Computed values

Ti2Pt6Cu3Ag in No. 8 was studied in r2SCAN+SOC, where its mean density of states in a window of roughly ±0.4 eV centred on E_F equals 0.407 states/eV per atom and its mixing energy relative to TiPt3Ag2 and TiPt3Cu2 in the Cmmm structure equals 16.90 meV/atom. The neutral point defect V_Hf in Hf2ZrTiN2 in No. 38 (supercell size: 24 atoms) was studied in HSE06, where its mean density of states in a window of roughly ±0.4 eV centred on E_F equals 0.398 states/eV per atom. BaLaZn4 in No. 191 was studied in HSE06, where its mean density of states in a window of roughly ±0.4 eV centred on E_F equals 0.643 states/eV per atom, its single-crystal elastic constant C11 equals 67.45 GPa, its single-crystal elastic constant C12 equals 40.89 GPa, its single-crystal elastic constant C13 equals 16.35 GPa, its single-crystal elastic constant C33 equals 54.42 GPa and its single-crystal elastic constant C44 equals 0.23 GPa. Within HSE06, Zr substituting for Ta in α-Ta2C in P-3m1 (1 in 18) is found to have a mean density of states in a window of roughly ±0.4 eV centred on E_F of 0.187 states/eV per atom. The point defect Ga_Co (next to 12 Co) in Co7Al in No. 225 (1 out of 28) was studied in HISS, where its mean density of states in a window of roughly ±0.4 eV centred on E_F equals 0.204 states/eV per atom, its spin polarization around the Fermi energy equals 14.62 % and its highest spin magnetic moment among all atomic sites equals 1.846 μB. The point defect Cl_S in AuCu2GaS4 in No. 121 (1 out of 16) was studied in r2SCAN, where its mean density of states in a window of roughly ±0.4 eV centred on E_F equals 0.547 states/eV per atom. Within LDA, the neutral point defect V_Ni in NiSe in No. 164 (supercell size: 36 atoms) is found to have a mean density of states in a window of roughly ±0.4 eV centred on E_F of 0.891 states/eV per atom. The neutral point defect V_Cu (next to 2 Al, 4 Cu and 5 Pt) in Pt4Cu3Al3 in No. 1 (supercell size: 30 atoms) was studied in SOGGA11, where its mean density of states in a window of roughly ±0.4 eV centred on E_F equals 0.411 states/eV per atom. ScAlGeSe in No. 119 was studied in r2SCAN, where its mean density of states in a window of roughly ±0.4 eV centred on E_F equals 0.314 states/eV per atom and its mixing energy relative to Sc2GeSe and Al2GeSe in the P4/mmm structure equals 87.13 meV/atom. Within r2SCAN, the point defect W_Si (next to 6 Co and 3 Ti) in TiCoSi in No. 157 (1 out of 9) is found to have a mean density of states in a window of roughly ±0.4 eV centred on E_F of 0.702 states/eV per atom. Within PBEsol, Pb substituting for Al in PdAl2 in Fm-3m (3.12% Pb) (remark: doubtful) is found to have a mean density of states in a window of roughly ±0.4 eV centred on E_F of 0.333 states/eV per atom. Within PBEsol, the neutral point defect Ge_Ti (8-fold site) in Zr5Ti5Ge6 in No. 38 (supercell size: 32 atoms) is found to have a mean density of states in a window of roughly ±0.4 eV centred on E_F of 0.637 states/eV per atom. Within PBEsol, the point defect Mn_Cu (site 3 of 3) in Pt2Cu5Zn in No. 55 (1 out of 20) is found to have a mean density of states in a window of roughly ±0.4 eV centred on E_F of 0.271 states/eV per atom, a spin polarization around the Fermi energy of -4.87 %, a net μ_spin per cell of 4.389 μB and a highest spin magnetic moment among all atomic sites of 3.705 μB. Within GFN1-xTB (tight binding), the point defect P_Ge (site 1 of 3) in Ge3Si3C4 in No. 44 (1 out of 15) is found to have a mean density of states in a window of roughly ±0.4 eV centred on E_F of 0.154 states/eV per atom. Within HSE06, the neutral point defect V_Co in Sr2RhCoSi2 in No. 115 (supercell size: 24 atoms) is found to have a mean density of states in a window of roughly ±0.4 eV centred on E_F of 0.494 states/eV per atom. A neutral Si-on-Cu antisite (site 2 of 3) in Sr2NiCu3Si2 in P3m1 (32-atom cell) was studied in HSE12, where its mean density of states in a window of roughly ±0.4 eV centred on E_F equals 0.249 states/eV per atom.